Simulation summary

When monoclinic GeSbTe (No. 12) is calculated with rev-vdW-DF2, the density is 5.84 g/cm³, the energy above competing phases is 120 meV/atom and the states at Fermi level is 0.29 per eV per atom.
When tetragonal Hg2AgBSe4 (No. 121) is calculated with r2SCAN+rVV10, the density is 7.30 g/cm³, the energy above competing phases is 40 meV/atom and the cohesive energy is 2.89 eV/atom.
We ran DFT (r2SCAN) on trigonal YLa2O3 (No. 164) and found that its density is 7.19 g/cm³, its energy above competing phases is 65 meV/atom, its cohesive energy is 6.50 eV/atom and its states at Fermi level is 0.48 per eV per atom.
When orthorhombic SnO (No. 31) is calculated with r2SCAN+rVV10, the density is 5.88 g/cm³, the energy above competing phases is 130 meV/atom and the cohesive energy is 4.49 eV/atom. In experiments on SnO (P4/nmm), the density is 6.5 g/cm³ and the cohesive energy is 833 kJ/mol (heats of formation).